Relaxed structures from a DFT study of interstitial Co at the extrinsic stacking fault on (111) in Ge (Fd-3m)

They can include metastable forms and reference structures, such as a clean host or a free molecule. Learned potentials proposed many of the starting structures, and made any amorphous part.

A guest at one site (CoGe168, charge +1, net moment 2 μB), relaxed in r2SCAN:
169
Lattice="12.042 -6.9525 0 0 13.9049 0 0 0 22.9869" pbc="T T T"
Ge 6.019 -3.474 2.43
Ge 10.028 -3.472 2.425
Ge 4.011 0.002 2.424
Ge 8.025 0 2.43
Ge 12.038 0.002 2.426
Ge 2.002 3.48 2.426
Ge 6.021 3.479 2.426
Ge 10.036 3.48 2.425
Ge 4.011 6.949 2.425
Ge 8.025 6.956 2.426
Ge 12.037 6.954 2.426
Ge 2.005 10.428 2.427
Ge 8.026 -4.633 3.244
Ge 12.036 -4.631 3.233
Ge 2.004 -1.157 3.235
Ge 6.016 -1.155 3.246
Ge 10.033 -1.156 3.244
Ge 4.012 2.321 3.233
Ge 8.031 2.321 3.235
Ge 12.041 2.318 3.243
Ge 2.001 5.798 3.242
Ge 6.021 5.796 3.242
Ge 10.029 5.797 3.242
Ge 4.013 9.266 3.235
Ge 12.021 -4.623 5.686
Ge 2.001 -1.156 5.69
Ge 6.013 -1.154 5.705
Ge 10.034 -1.153 5.701
Ge 4.009 2.323 5.687
Ge 8.038 2.328 5.688
Ge 12.039 2.314 5.699
Ge 1.996 5.799 5.698
Ge 6.023 5.798 5.698
Ge 10.025 5.8 5.698
Ge 4.009 9.256 5.688
Ge 8.022 9.268 5.701
Ge 10.031 -5.79 6.526
Ge 8.023 -2.314 6.507
Ge 12.037 -2.315 6.526
Ge 1.991 1.171 6.486
Ge 6.025 1.177 6.498
Ge 10.033 1.162 6.527
Ge 4.009 4.642 6.498
Ge 8.025 4.636 6.528
Ge 12.035 4.638 6.5
Ge 2.004 8.114 6.528
Ge 6.018 8.113 6.527
Ge 4.002 11.575 6.5
Ge 10.036 -5.789 9.004
Ge 8.035 -2.317 8.979
Ge 12.039 -2.327 9.005
Ge 10.062 1.148 9.005
Ge 1.987 1.183 8.96
Ge 6.075 1.256 8.97
Ge 8.02 4.623 9.007
Ge 11.982 4.633 8.97
Ge 3.99 4.7 8.967
Ge 2.007 8.12 9.007
Ge 6.046 8.095 9.005
Ge 3.966 11.476 8.97
Co 4.014 -0.001 9.446
Ge 8.031 -4.627 9.841
Ge 10.035 -1.164 9.842
Ge 1.982 5.809 9.841
Ge 6.022 5.783 9.839
Ge 10.008 5.805 9.841
Ge 0.01 9.281 9.839
Ge 12.039 -4.639 9.863
Ge 6.048 -1.189 9.88
Ge 8.086 2.317 9.872
Ge 4.063 2.434 9.871
Ge 4.039 9.206 9.875
Ge 1.948 12.643 9.872
Ge 8.036 -4.637 12.294
Ge 6.037 -1.17 12.329
Ge 10.041 -1.164 12.294
Ge 0.011 2.311 12.312
Ge 4.025 2.334 12.32
Ge 8.032 2.313 12.319
Ge 2.009 5.796 12.293
Ge 6.023 5.793 12.293
Ge 10.033 5.79 12.293
Ge 0.002 9.269 12.293
Ge 4.019 9.267 12.321
Ge 1.999 12.727 12.321
Ge 10.039 -3.479 13.119
Ge 4.016 -0.002 13.109
Ge 8.044 -0.004 13.133
Ge 2.008 3.483 13.127
Ge 6.032 3.484 13.137
Ge 10.041 3.476 13.122
Ge 4.017 6.944 13.123
Ge 12.036 6.946 13.126
Ge 0.002 6.951 13.115
Ge 8.029 6.95 13.115
Ge 2.005 10.413 13.138
Ge 6.031 10.414 13.136
Ge 10.038 -3.478 15.598
Ge 4.013 0.001 15.594
Ge 8.033 -0.002 15.608
Ge 2.007 3.478 15.604
Ge 6.028 3.478 15.611
Ge 10.039 3.477 15.601
Ge 4.015 6.947 15.601
Ge 12.04 6.95 15.603
Ge 0 6.952 15.595
Ge 8.028 6.952 15.595
Ge 2.009 10.421 15.612
Ge 6.024 10.424 15.61
Ge 8.034 -4.638 16.42
Ge 6.021 -1.159 16.416
Ge 10.04 -1.161 16.42
Ge 0.002 2.316 16.418
Ge 4.017 2.318 16.417
Ge 8.035 2.317 16.423
Ge 2.006 5.795 16.42
Ge 6.025 5.796 16.422
Ge 10.033 5.794 16.419
Ge 0 9.267 16.422
Ge 4.018 9.264 16.424
Ge 2.008 12.744 16.417
Ge 8.029 -4.636 18.875
Ge 2.008 -1.159 18.873
Ge 6.019 -1.158 18.872
Ge 10.036 -1.16 18.875
Ge 0 2.317 18.874
Ge 4.014 2.316 18.873
Ge 8.029 2.317 18.877
Ge 12.04 2.316 18.877
Ge 2.006 5.794 18.875
Ge 6.022 5.795 18.877
Ge 10.034 5.794 18.874
Ge 4.015 9.268 18.878
Ge 10.036 -5.794 19.688
Ge 4.014 -2.318 19.688
Ge 8.027 -2.317 19.685
Ge 2.007 1.159 19.687
Ge 6.021 1.159 19.688
Ge 10.035 1.157 19.691
Ge 0 4.634 19.688
Ge 4.014 4.635 19.685
Ge 8.028 4.635 19.689
Ge 2.007 8.111 19.689
Ge 6.023 8.112 19.691
Ge 0 11.588 19.685
Ge 10.034 -5.793 22.144
Ge 4.012 -2.317 22.144
Ge 8.025 -2.316 22.141
Ge 12.04 -2.317 22.144
Ge 2.005 1.16 22.144
Ge 6.02 1.16 22.144
Ge 10.033 1.159 22.146
Ge 4.012 4.635 22.141
Ge 8.027 4.636 22.144
Ge 2.005 8.111 22.145
Ge 6.02 8.113 22.146
Ge -0.001 11.588 22.141
Ge 12.04 -6.952 22.957
Ge 6.02 -3.474 22.96
Ge 10.032 -3.474 22.956
Ge 4.013 0.001 22.956
Ge 8.026 0 22.96
Ge 12.04 0.001 22.958
Ge 2.005 3.478 22.957
Ge 6.02 3.478 22.957
Ge 10.036 3.478 22.957
Ge 4.013 6.952 22.957
Ge 8.027 6.954 22.958
Ge 2.006 10.429 22.958

A guest at one site (CoGe168, charge +1, net moment 2 μB), relaxed in r2SCAN:
169
Lattice="12.042 -6.9525 0 0 13.9049 0 0 0 22.9869" pbc="T T T"
Ge 6.024 -3.476 2.428
Ge 10.035 -3.476 2.431
Ge -0.001 0.001 2.431
Ge 4.012 -0.001 2.433
Ge 8.027 0.002 2.43
Ge 12.04 0 2.433
Ge 2.007 3.477 2.433
Ge 6.021 3.477 2.434
Ge 10.036 3.48 2.428
Ge 4.014 6.953 2.434
Ge 8.026 6.952 2.435
Ge 2.007 10.428 2.43
Ge 8.029 -4.634 3.247
Ge 6.021 -1.159 3.243
Ge 10.032 -1.158 3.245
Ge 0 2.319 3.246
Ge 4.014 2.318 3.248
Ge 8.032 2.32 3.241
Ge 2.006 5.795 3.248
Ge 10.035 5.796 3.247
Ge -0.001 9.272 3.243
Ge 4.018 9.273 3.241
Ge 2.005 12.745 3.245
Ge 6.018 5.793 3.253
Ge 8.028 -4.636 5.704
Ge 12.038 -4.636 5.702
Ge 6.02 -1.163 5.697
Ge 10.024 -1.159 5.7
Ge 4.009 2.301 5.707
Ge 8.035 2.321 5.695
Ge 12.037 2.32 5.697
Ge 1.989 5.799 5.707
Ge 6.019 5.794 5.714
Ge 10.033 5.796 5.704
Ge 4.02 9.276 5.695
Ge 2.001 12.738 5.7
Ge 10.035 -5.793 6.526
Ge 4.013 -2.314 6.523
Ge 8.023 -2.32 6.526
Ge 12.029 -2.319 6.52
Ge 1.999 1.149 6.52
Ge 6.034 1.157 6.505
Ge 10.037 1.157 6.523
Ge 3.998 4.626 6.508
Ge 8.03 4.635 6.525
Ge 12.037 4.633 6.526
Ge 2.011 8.124 6.505
Ge 6.021 8.115 6.525
Ge 10.046 -5.786 9.005
Ge 4.017 -2.305 9.001
Ge 8.017 -2.318 9.004
Ge 12.01 -2.311 8.998
Ge 1.996 1.129 8.998
Ge 6.095 1.154 8.978
Ge 10.047 1.157 9.001
Ge 8.05 4.645 9.001
Ge 12.035 4.627 9.004
Ge 4.059 4.662 8.986
Ge 6.04 8.126 9.002
Ge 2.039 8.18 8.978
Ge 8.041 -4.63 9.835
Ge 6.019 -1.153 9.835
Ge 10.01 -1.155 9.83
Ge 4.051 2.196 9.816
Ge 0.01 2.324 9.837
Ge 8.061 2.337 9.842
Ge 6.054 5.814 9.831
Ge 10.045 5.804 9.835
Ge 1.92 5.888 9.816
Ge 0.003 9.267 9.835
Ge 4.047 9.29 9.842
Ge 1.997 12.724 9.83
Co 3.011 4.057 11.061
Ge 12.01 -4.653 12.291
Ge 6.019 -1.153 12.288
Ge 10.003 -1.176 12.28
Ge 4.102 2.225 12.307
Ge 8.054 2.316 12.293
Ge 6.012 5.789 12.285
Ge 10.023 5.791 12.287
Ge 1.971 5.917 12.306
Ge 0.003 9.267 12.288
Ge 4.025 9.294 12.293
Ge 8.019 9.262 12.287
Ge 1.975 12.728 12.28
Ge 6.029 -3.466 13.118
Ge 10.014 -3.484 13.121
Ge 3.983 -0.066 13.145
Ge 8.017 0.004 13.121
Ge 11.968 0.007 13.144
Ge 1.963 3.452 13.136
Ge 6.054 3.472 13.124
Ge 10.047 3.479 13.118
Ge 8.018 6.947 13.118
Ge 12.024 6.94 13.121
Ge 4.026 6.985 13.124
Ge 2.004 10.419 13.121
Ge 6.027 -3.472 15.596
Ge 10.034 -3.474 15.597
Ge 0 -0.001 15.597
Ge 4.011 -0.011 15.617
Ge 8.027 0.003 15.599
Ge 12.03 0.004 15.617
Ge 2.024 3.487 15.614
Ge 6.035 3.48 15.602
Ge 10.041 3.481 15.596
Ge 4.023 6.964 15.602
Ge 8.029 6.954 15.596
Ge 2.009 10.428 15.599
Ge 8.03 -4.635 16.419
Ge 6.027 -1.159 16.425
Ge 10.029 -1.16 16.427
Ge 0.003 2.32 16.408
Ge 4.032 2.314 16.415
Ge 8.04 2.319 16.422
Ge 2.013 5.813 16.415
Ge 6.026 5.797 16.42
Ge 10.036 5.797 16.419
Ge 0.002 9.277 16.425
Ge 4.021 9.28 16.422
Ge 2.002 12.743 16.427
Ge 8.028 -4.635 18.875
Ge 6.023 -1.158 18.879
Ge 10.032 -1.159 18.881
Ge 0.004 2.32 18.869
Ge 4.016 2.319 18.874
Ge 8.032 2.319 18.877
Ge 2.008 5.796 18.874
Ge 6.021 5.795 18.876
Ge 10.035 5.795 18.875
Ge 0.001 9.272 18.879
Ge 4.017 9.273 18.877
Ge 2.004 12.745 18.881
Ge 10.038 -5.791 19.687
Ge 4.015 -2.314 19.692
Ge 8.028 -2.319 19.694
Ge 2.008 1.16 19.688
Ge 6.024 1.161 19.689
Ge 10.037 1.159 19.692
Ge 0.001 4.637 19.688
Ge 4.015 4.637 19.689
Ge 8.029 4.637 19.691
Ge 12.04 4.637 19.694
Ge 2.01 8.114 19.689
Ge 6.023 8.112 19.691
Ge 10.036 -5.793 22.145
Ge 4.014 -2.316 22.148
Ge 8.029 -2.317 22.148
Ge 2.007 1.161 22.146
Ge 6.021 1.161 22.147
Ge 10.036 1.16 22.148
Ge 0.001 4.635 22.146
Ge 4.014 4.636 22.146
Ge 8.027 4.636 22.147
Ge 2.008 8.111 22.147
Ge 6.021 8.111 22.147
Ge 0 11.589 22.148
Ge 6.022 -3.476 22.961
Ge 10.036 -3.475 22.962
Ge 0.001 0.002 22.962
Ge 4.014 0.002 22.962
Ge 8.028 0.001 22.961
Ge 2.008 3.478 22.963
Ge 6.021 3.478 22.963
Ge 10.035 3.478 22.961
Ge 0.001 6.953 22.962
Ge 4.015 6.953 22.963
Ge 8.028 6.953 22.964
Ge 2.008 10.43 22.961

A guest at one site (CoGe168, charge +1, net moment 2 μB), relaxed in r2SCAN:
169
Lattice="12.042 -6.9525 0 0 13.9049 0 0 0 22.9869" pbc="T T T"
Ge 10.032 -3.475 2.434
Ge 4.014 -0.003 2.441
Ge 8.032 -0.003 2.444
Ge 12.04 0.002 2.435
Ge 2.004 3.477 2.441
Ge 6.023 3.478 2.441
Ge 10.037 3.477 2.435
Ge 12.037 6.95 2.444
Ge 4.014 6.958 2.444
Ge 8.03 6.954 2.434
Ge 2.006 10.426 2.435
Ge 6.021 10.426 2.434
Ge 12.037 -4.634 3.248
Ge 6.023 -1.163 3.248
Ge 4.014 2.318 3.249
Ge 8.033 2.319 3.249
Ge 2.004 5.797 3.249
Ge 6.024 5.798 3.248
Ge 2.006 12.742 3.249
Ge 8.028 -4.635 3.253
Ge 10.038 -1.16 3.257
Ge 10.032 5.792 3.257
Ge 0 9.27 3.254
Ge 4.014 9.274 3.257
Ge 8.027 -4.635 5.71
Ge 12.032 -4.633 5.702
Ge 6.023 -1.168 5.702
Ge 10.036 -1.159 5.713
Ge 4.013 2.317 5.705
Ge 8.035 2.32 5.702
Ge 2 5.799 5.702
Ge 6.027 5.8 5.702
Ge 10.033 5.793 5.713
Ge -0.001 9.27 5.711
Ge 4.013 9.271 5.713
Ge 2.005 12.738 5.702
Ge 4.014 -2.316 6.529
Ge 8.03 -2.319 6.531
Ge 1.997 1.154 6.502
Ge 6.03 1.153 6.502
Ge 10.036 1.159 6.532
Ge 0.001 4.634 6.529
Ge 4.015 4.646 6.503
Ge 8.027 4.635 6.529
Ge 2.007 8.113 6.532
Ge 6.021 8.114 6.531
Ge 10.033 8.11 6.531
Ge -0.001 11.587 6.532
Ge 8.03 -2.32 9.01
Ge 12.039 -2.316 9.008
Ge 1.969 1.137 8.976
Ge 6.059 1.136 8.976
Ge 10.038 1.159 9.011
Ge 8.03 4.637 9.007
Ge 12.041 4.633 9.011
Ge 4.015 4.679 8.976
Ge 2.006 8.114 9.011
Ge 6.022 8.114 9.01
Ge 10.032 8.111 9.01
Ge 4.015 11.585 9.008
Ge 4.014 2.317 9.641
Ge 8.027 -4.635 9.836
Ge 12.035 -4.631 9.833
Ge 6.02 -1.167 9.833
Ge 10.033 -1.158 9.832
Ge 8.032 2.322 9.832
Ge 1.999 5.795 9.832
Ge 6.028 5.797 9.833
Ge 10.035 5.794 9.832
Ge -0.001 9.27 9.835
Ge 4.013 9.269 9.832
Ge 2.008 12.739 9.832
Ge 4.014 2.318 12.051
Ge 8.028 -4.634 12.288
Ge 12.026 -4.649 12.288
Ge 6.043 -1.165 12.288
Ge 10.046 -1.158 12.283
Ge 1.999 -1.143 12.286
Ge 8.02 2.303 12.286
Ge 2.025 5.794 12.286
Ge 6.017 5.816 12.288
Ge 10.03 5.785 12.283
Ge 0 9.271 12.286
Ge 4.009 9.28 12.284
Ge 10.031 -3.472 13.112
Ge 4.031 -0.008 13.101
Ge 8.039 -0.007 13.113
Ge 1.991 3.467 13.101
Ge 6.02 3.495 13.1
Ge 10.026 3.471 13.111
Ge 0.009 6.949 13.111
Ge 12.031 6.947 13.113
Ge 4.015 6.965 13.113
Ge 8.033 6.954 13.112
Ge 2.006 10.439 13.111
Ge 6.02 10.424 13.112
Co 4.018 2.321 14.342
Ge 6.022 -3.467 15.588
Ge 10.041 -3.482 15.588
Ge 3.997 -0.01 15.599
Ge 8.038 -0.005 15.587
Ge 12.036 0.002 15.587
Ge 2.006 3.496 15.6
Ge 6.037 3.467 15.6
Ge 10.038 3.48 15.587
Ge 8.019 6.949 15.588
Ge 12.031 6.946 15.587
Ge 4.013 6.965 15.587
Ge 2.007 10.423 15.587
Ge 8.028 -4.635 16.414
Ge 10.04 -1.167 16.416
Ge 6.03 -1.145 16.414
Ge 0.007 2.304 16.415
Ge 8.045 2.304 16.413
Ge 2.01 5.816 16.413
Ge 6.005 5.795 16.414
Ge 10.025 5.794 16.416
Ge 0 9.27 16.412
Ge 4.019 9.279 16.416
Ge 1.987 12.738 16.413
Ge 4.013 2.317 16.643
Ge 8.027 -4.635 18.87
Ge 12.037 -4.63 18.873
Ge 6.018 -1.165 18.872
Ge 10.034 -1.158 18.871
Ge 8.034 2.322 18.872
Ge 1.999 5.797 18.872
Ge 6.027 5.795 18.872
Ge 10.035 5.794 18.871
Ge -0.001 9.27 18.869
Ge 4.013 9.269 18.871
Ge 2.007 12.739 18.871
Ge 4.013 2.318 19.061
Ge 8.03 -2.318 19.689
Ge 12.039 -2.315 19.694
Ge 1.97 1.138 19.725
Ge 6.058 1.138 19.724
Ge 10.038 1.158 19.69
Ge 8.031 4.636 19.694
Ge 12.04 4.634 19.69
Ge 4.014 4.678 19.724
Ge 2.006 8.115 19.69
Ge 6.021 8.114 19.689
Ge 10.033 8.111 19.689
Ge 4.013 11.585 19.693
Ge 10.035 -5.792 22.147
Ge 8.026 -2.318 22.147
Ge 10.035 1.159 22.148
Ge 2.006 8.112 22.148
Ge 6.021 8.11 22.147
Ge 0 11.587 22.148
Ge 12.04 -2.316 22.151
Ge 1.998 1.153 22.177
Ge 6.03 1.154 22.176
Ge 4.013 4.645 22.177
Ge 8.029 4.636 22.151
Ge 4.013 11.586 22.15
Ge 6.022 -3.478 22.964
Ge 10.033 -3.476 22.964
Ge 4.015 -0.004 22.973
Ge 8.038 -0.005 22.977
Ge 2.003 3.478 22.973
Ge 6.025 3.479 22.973
Ge 10.036 3.476 22.965
Ge 12.032 6.947 22.977
Ge 0 6.954 22.965
Ge 4.014 6.964 22.977
Ge 8.029 6.954 22.964
Ge 2.006 10.428 22.965

A guest at one site (CoGe168, charge +1, net moment 2 μB), relaxed in r2SCAN:
169
Lattice="12.042 -6.9525 0 0 13.9049 0 0 0 22.9869" pbc="T T T"
Ge 4.131 0.001 0.014
Ge 10.002 3.429 0.02
Ge 2.011 3.486 0.011
Ge 11.916 6.973 0.013
Ge 2.019 10.392 0.021
Ge 6.067 10.378 0.023
Ge 10.032 -3.475 2.441
Ge 8.028 0.001 2.44
Ge 6.024 3.478 2.441
Ge 0.001 6.947 2.441
Ge 4.012 6.947 2.441
Ge 8.028 6.953 2.44
Ge 4.033 -0.001 2.468
Ge 2.007 3.468 2.464
Ge 10.035 3.472 2.47
Ge 12.023 6.954 2.468
Ge 2.009 10.413 2.476
Ge 6.022 10.425 2.473
Ge 8.035 -4.64 3.27
Ge 12.035 -4.63 3.271
Ge 2.007 -1.159 3.255
Ge 6.035 -1.162 3.281
Ge 10.034 -1.159 3.259
Ge 4.022 2.321 3.271
Ge 8.023 2.313 3.269
Ge 12.038 2.304 3.277
Ge 2.007 5.793 3.265
Ge 6.022 5.794 3.259
Ge 10.022 5.791 3.28
Ge 4.02 9.256 3.279
Ge 8.031 -4.637 5.725
Ge 12.038 -4.634 5.726
Ge 2.006 -1.156 5.717
Ge 6.025 -1.162 5.733
Ge 10.034 -1.158 5.717
Ge 4.017 2.318 5.725
Ge 8.025 2.316 5.724
Ge 2.006 5.792 5.721
Ge 6.02 5.795 5.717
Ge 10.029 5.791 5.732
Ge -0.001 9.266 5.729
Ge 4.015 9.266 5.731
Ge 10.035 -5.795 6.545
Ge 4.013 -2.318 6.539
Ge 8.033 -2.319 6.544
Ge 12.041 -2.315 6.54
Ge 2.007 1.162 6.538
Ge 6.022 1.158 6.545
Ge 10.033 1.158 6.542
Ge 4.015 4.637 6.539
Ge 8.023 4.633 6.544
Ge 2.007 8.108 6.544
Ge 6.025 8.11 6.543
Ge 0 11.587 6.539
Ge 10.035 -5.793 9.021
Ge 4.013 -2.316 9.017
Ge 8.03 -2.317 9.02
Ge 2.007 1.16 9.017
Ge 6.021 1.16 9.02
Ge 10.034 1.16 9.019
Ge 0 4.637 9.017
Ge 4.014 4.637 9.017
Ge 8.026 4.636 9.02
Ge 2.007 8.111 9.02
Ge 6.022 8.112 9.019
Ge 0.001 11.589 9.017
Ge 8.027 -4.634 9.835
Ge 2.006 -1.157 9.835
Ge 6.02 -1.158 9.834
Ge 10.035 -1.157 9.835
Ge -0.001 2.319 9.835
Ge 4.013 2.319 9.835
Ge 8.026 2.318 9.835
Ge 2.006 5.794 9.835
Ge 6.019 5.795 9.835
Ge 10.034 5.794 9.835
Ge -0.001 9.271 9.834
Ge 4.013 9.271 9.834
Ge 8.028 -4.631 12.285
Ge 2.008 -1.156 12.286
Ge 6.022 -1.155 12.286
Ge 10.036 -1.155 12.285
Ge 0.001 2.321 12.286
Ge 4.014 2.321 12.286
Ge 8.029 2.321 12.285
Ge 2.007 5.798 12.285
Ge 6.02 5.797 12.285
Ge 10.035 5.798 12.286
Ge 0.001 9.273 12.286
Ge 4.014 9.273 12.286
Ge 6.02 -3.473 13.1
Ge 10.034 -3.473 13.101
Ge 0.001 0.003 13.103
Ge 4.013 0.003 13.103
Ge 8.03 0.003 13.1
Ge 2.007 3.481 13.101
Ge 6.021 3.48 13.102
Ge 10.035 3.479 13.1
Ge 0 6.955 13.103
Ge 4.014 6.955 13.103
Ge 8.026 6.956 13.1
Ge 2.007 10.432 13.104
Ge 6.02 -3.47 15.575
Ge 10.031 -3.47 15.578
Ge 0 0.005 15.582
Ge 4.013 0.005 15.582
Ge 8.032 0.006 15.577
Ge 12.04 0.002 15.581
Ge 2.006 3.484 15.576
Ge 6.023 3.482 15.578
Ge 10.034 3.482 15.575
Ge 4.015 6.954 15.581
Ge 8.022 6.959 15.576
Ge 2.006 10.43 15.582
Ge 8.025 -4.629 16.396
Ge 2.008 -1.157 16.403
Ge 6.026 -1.151 16.389
Ge 10.035 -1.155 16.403
Ge -0.001 2.326 16.39
Ge 4.014 2.326 16.391
Ge 8.03 2.324 16.397
Ge 12.039 2.321 16.395
Ge 2.007 5.8 16.4
Ge 6.021 5.797 16.403
Ge 10.03 5.801 16.388
Ge 4.017 9.273 16.395
Ge 12.035 -4.616 18.842
Ge 6.033 -1.152 18.84
Ge 4.017 2.335 18.844
Ge 12.033 2.318 18.85
Ge 10.02 5.801 18.839
Ge 4.02 9.27 18.849
Ge 8.02 -4.626 18.851
Ge 2.006 -1.154 18.866
Ge 10.033 -1.154 18.861
Ge 8.032 2.326 18.852
Ge 2.006 5.799 18.856
Ge 6.021 5.798 18.861
Ge 10.033 -5.785 19.648
Ge 2.005 1.179 19.645
Ge 6.02 1.167 19.65
Ge 4.033 -2.314 19.653
Ge 8.028 -2.313 19.68
Ge 10.031 1.162 19.68
Ge 0.001 4.645 19.679
Ge 4.012 4.645 19.679
Ge 8.028 4.639 19.68
Ge 12.022 4.64 19.652
Ge 2.006 8.124 19.657
Ge 6.023 8.114 19.68
Ge 9.987 -5.739 22.098
Ge 4.139 -2.333 22.107
Ge 8.021 -2.309 22.139
Ge 10.031 1.134 22.137
Ge 1.994 1.199 22.099
Ge 6.053 1.21 22.1
Ge 0.008 4.635 22.137
Ge 4.011 4.639 22.137
Ge 8.04 4.639 22.139
Ge 11.925 4.639 22.106
Ge 2.002 8.106 22.109
Ge 6.022 8.086 22.138
Co 2.006 -1.157 22.554
Ge 10.033 -3.446 22.97
Ge 8.015 0 22.969
Ge 6.024 3.505 22.97
Ge 8.034 6.949 22.969
Ge 0.003 6.953 22.971
Ge 4.005 6.956 22.97

A guest at one site (CoGe168, charge +1, net moment 2 μB), relaxed in r2SCAN:
169
Lattice="12.042 -6.9525 0 0 13.9049 0 0 0 22.9869" pbc="T T T"
Ge 6.021 -3.477 2.434
Ge 10.031 -3.474 2.43
Ge 4.015 -0.001 2.433
Ge 8.028 0 2.434
Ge 2.006 3.478 2.433
Ge 6.023 3.478 2.43
Ge 10.034 3.476 2.434
Ge -0.001 6.953 2.434
Ge 4.013 6.953 2.434
Ge 8.027 6.952 2.434
Ge 12.04 6.952 2.433
Ge 2.006 10.425 2.43
Ge 8.028 -4.635 3.249
Ge 12.039 -4.633 3.242
Ge 6.022 -1.159 3.248
Ge 10.035 -1.158 3.249
Ge 4.016 2.319 3.242
Ge 8.027 2.317 3.249
Ge 2.007 5.795 3.248
Ge 6.02 5.794 3.249
Ge 10.034 5.794 3.248
Ge -0.001 9.271 3.249
Ge 4.014 9.271 3.249
Ge 2.007 12.744 3.242
Ge 12.026 -4.627 5.699
Ge 6.021 -1.16 5.704
Ge 10.033 -1.158 5.705
Ge 4.027 2.326 5.699
Ge 8.028 2.317 5.706
Ge 12.04 2.316 5.706
Ge 2.006 5.795 5.704
Ge 6.02 5.794 5.706
Ge 10.032 5.793 5.704
Ge 4.013 9.269 5.706
Ge 8.026 9.27 5.706
Ge 2.006 12.729 5.699
Ge 4.018 -2.319 6.527
Ge 8.029 -2.318 6.525
Ge 2.007 1.159 6.463
Ge 6.024 1.156 6.528
Ge 10.034 1.159 6.526
Ge 0 4.639 6.527
Ge 4.013 4.639 6.528
Ge 8.027 4.635 6.525
Ge 12.038 4.634 6.527
Ge 2.006 8.113 6.525
Ge 6.021 8.111 6.526
Ge 10.031 8.109 6.528
Ge 2.006 1.159 8.948
Ge 4.029 -2.318 9.007
Ge 8.034 -2.321 9.002
Ge 6.029 1.146 9.007
Ge 10.034 1.159 9.004
Ge 0.006 4.65 9.007
Ge 4.006 4.649 9.007
Ge 8.02 4.631 9.002
Ge 12.026 4.634 9.007
Ge 2.006 8.12 9.002
Ge 6.02 8.111 9.004
Ge 10.025 8.099 9.007
Ge 12.024 -4.625 9.821
Ge 6.03 -1.165 9.829
Ge 10.033 -1.158 9.83
Ge 4.028 2.326 9.822
Ge 8.027 2.317 9.83
Ge 12.04 2.317 9.83
Ge 2.005 5.806 9.829
Ge 6.02 5.794 9.83
Ge 10.023 5.788 9.829
Ge 4.013 9.269 9.83
Ge 8.026 9.27 9.83
Ge 2.005 12.727 9.822
Co 2.004 1.159 11.471
Ge 11.991 -4.604 12.307
Ge 6.031 -1.163 12.275
Ge 10.034 -1.145 12.281
Ge 4.064 2.348 12.307
Ge 8.04 2.314 12.281
Ge 12.032 2.311 12.281
Ge 2.007 5.807 12.275
Ge 6.023 5.807 12.281
Ge 10.025 5.789 12.275
Ge 4.025 9.263 12.281
Ge 8.016 9.266 12.281
Ge 2.007 12.687 12.307
Ge 6.017 -3.475 13.117
Ge 9.985 -3.448 13.136
Ge 4.03 -0.009 13.124
Ge 8.025 0.003 13.117
Ge 12.041 -0.002 13.117
Ge 2.006 3.496 13.124
Ge 6.068 3.504 13.135
Ge 10.037 3.478 13.117
Ge 4.014 6.95 13.117
Ge 12.025 6.943 13.123
Ge 8.029 6.955 13.117
Ge 2.006 10.373 13.136
Ge 10.031 -3.474 15.612
Ge 0.005 0.004 15.603
Ge 4.007 0.004 15.604
Ge 8.026 0.002 15.594
Ge 12.04 -0.001 15.594
Ge 2.006 3.469 15.604
Ge 6.023 3.478 15.611
Ge 10.036 3.476 15.594
Ge 4.014 6.951 15.594
Ge 8.027 6.954 15.594
Ge 2.006 10.425 15.611
Ge 6.019 10.429 15.594
Ge 12.041 -4.634 16.423
Ge 2.007 -1.159 16.422
Ge 6.021 -1.158 16.412
Ge 10.034 -1.153 16.421
Ge 4.015 2.319 16.422
Ge 8.032 2.317 16.42
Ge 12.039 2.315 16.42
Ge 2.007 5.795 16.412
Ge 6.022 5.799 16.42
Ge 10.034 5.794 16.412
Ge 4.017 9.267 16.42
Ge 8.023 9.269 16.421
Ge 12.04 -4.634 18.879
Ge 6.018 -1.157 18.871
Ge 10.033 -1.157 18.877
Ge 4.014 2.318 18.879
Ge 8.029 2.318 18.876
Ge 12.04 2.316 18.876
Ge 2.006 5.791 18.871
Ge 6.021 5.795 18.876
Ge 10.036 5.795 18.871
Ge 4.014 9.268 18.876
Ge 8.025 9.27 18.877
Ge 2.006 12.745 18.879
Ge 10.033 -5.794 19.69
Ge 4.015 -2.318 19.69
Ge 8.026 -2.316 19.688
Ge 2.007 1.159 19.69
Ge 6.022 1.159 19.69
Ge 10.035 1.159 19.693
Ge -0.001 4.637 19.69
Ge 4.014 4.637 19.69
Ge 8.029 4.636 19.687
Ge 12.04 4.634 19.69
Ge 2.007 8.109 19.687
Ge 6.021 8.112 19.693
Ge 10.034 -5.794 22.147
Ge 4.014 -2.318 22.147
Ge 8.025 -2.317 22.145
Ge 2.006 1.159 22.148
Ge 6.021 1.158 22.147
Ge 10.034 1.159 22.149
Ge -0.001 4.636 22.147
Ge 4.013 4.636 22.147
Ge 8.029 4.636 22.145
Ge 12.04 4.635 22.147
Ge 2.006 8.109 22.145
Ge 6.02 8.111 22.149
Ge 6.021 -3.476 22.964
Ge 10.033 -3.475 22.96
Ge 0 0 22.962
Ge 4.014 0 22.962
Ge 8.028 0 22.964
Ge 2.007 3.477 22.962
Ge 6.022 3.477 22.96
Ge 10.034 3.477 22.964
Ge 0 6.953 22.964
Ge 4.013 6.953 22.964
Ge 8.028 6.952 22.964
Ge 2.007 10.428 22.96
